Formula & Symmetry & Case & observed & Theory & Remark & Result \\
\hline
NiFe & No. 59 & - & Fe0.5Ni0.5 (alloy, Fm-3m): saturation moment per atom 1.56 μB (single crystal, 300 K, disordered, volume magnetization) & DFT (LDA) & - & net magnetic moment 1.5 μB per atom \\
ZnTe & F-43m & (110) surface, 10.6 Å film & ZnTe (zincblende, F-43m): electron affinity 3.53 eV & DFT-r2SCAN & - & electron affinity 3.3 eV \\
alpha-cristobalite GeO2 & P41212 & Ga substituting for Ge, 25% Ga & - & PBE+D3 & - & net spin moment of the cell 1 μB; largest spin moment on one atom 0.220 μB \\
tetragonal barium tin tetrafluoride & - & ultrathin sheet, 1 layer & - & revPBE+D3(BJ) & - & electron affinity 1.2 eV \\
Si$_{2}$CN$_{4}$ & No. 41 & (100) surface, 11.0 Å slab & - & DFT-PBE & - & computed smallest direct gap 3.723 eV \\
Ag$_{2}$Al$_{2}$Se$_{3}$S & No. 5 & - & - & MACE-MPA-0 (machine-learned potential) & - & volume 24 Å³ per atom \\
LaPtIn & No. 189 & (10-10) surface, 6.6 Å slab & - & MACE-MPA-0 (machine-learned potential) & - & surface energy 1.0 J/m² \\
Mg$_{2}$TiGeO$_{6}$ & No. 146 & neutral O interstitial, 40-atom supercell, elemental reference states & - & DFT-r2SCAN & doubtful: it includes the strain energy of another functional's geometry & formation energy 1.7 eV \\
W$_{2}$GeSi$_{3}$ & No. 38 & (010) surface, 9.1 Å slab & - & DFT-PBEsol & - & mean distance to the nearest neighbour 2.531 Å; distance between the film's outermost nuclei 7.368 Å; shortest distance between two atoms 2.491 Å \\
ZnSnSb$_{2}$ & No. 115 & (001) surface, 14.1 Å slab & - & MACE-MPA-0 (machine-learned potential) & - & surface energy 0.1 J/m² \\
ScHf$_{3}$ & No. 194 & (0001) surface, 5.0 Å slab & - & PW91 & - & density of states within about 0.2 eV of the Fermi level 1.740 states/eV per atom \\
Al$_{4}$TeSe$_{2}$S & No. 156 & - & - & PBE+D3(BJ) & - & computed widest gap near the Fermi level 0.594 eV; computed gap between filled and empty levels 0.594 eV \\
HfCl$_{4}$ & No. 13 & - & formation enthalpy -991.6 kJ/mol, or -2.055 eV/atom & DFT-PBE & doubtful: it includes the strain energy of another functional's geometry & formation energy -1.9 eV per atom \\
FeSi-type RuSi & P213 & (001) surface, 21.3 Å film & - & DFT-HSE06 & - & work function 4.8 eV \\
Ga2NAs & P3m1 & (11-20) surface, 7.3 Å film & - & rSCAN & - & computed band gap 0.8 eV \\
TiAu$_{2}$ & No. 139 & (001) surface, 4.2 Å slab & - & DFT-PBE & - & net magnetic moment 0.5 μB per atom \\
TaMoN$_{2}$ & No. 164 & - & - & PET-OMat-S (machine-learned potential) & - & lowest optical phonon at the zone centre (negative if imaginary) 147.0 cm⁻¹ \\
InAlN$_{2}$ & No. 156 & Si on the Al site (site 1 of 2), x_Si = 25% & - & TPSS & - & computed gap between filled and empty levels 0.000 eV \\
MoGeSi & I4mm & Sn substituting for Ge, 1 in 9 & - & DFT-PBE & - & lattice constant a 3.293 Å; lattice constant c 8.153 Å; mean distance from the doped site to its 10 nearest neighbours 2.756 Å; change in volume per atom 1.811 % \\
magnesite (MgCO3) & R-3c & N substituting for O, 1 in 18 & - & SCAN & - & net spin moment of the cell 1 μB; largest spin moment on one atom 0.598 μB \\
Hf$_{2}$TiC$_{3}$ & No. 10 & - & - & DFT-PBE & - & formation energy -1.0 eV per atom \\
AgCu$_{2}$Sn & No. 40 & - & - & PET-OMat-S (machine-learned potential) & - & lowest optical phonon at the zone centre (negative if imaginary) 48.42 cm⁻¹ \\
InGaAs2 & P3m1 & neutral As vacancy (next to 4 Ga), 32-atom cell, from the pure elements & - & DFT-PBEsol & - & formation energy 2.9 eV \\
A15 Zr$_{3}$Au & No. 223 & - & - & DFT-PBE & doubtful: the average over energy may be far from the value at the Fermi level itself, and can even change the other way & density of states within about 0.4 eV of the Fermi level 0.960 states/eV per atom \\